{"compound": "antifluorite Rb2Se", "space_group": "Fm-3m", "method": "LDA", "remark": "doubtful", "reciprocal of the direction-averaged inverse hole effective mass [m0]": 2.274}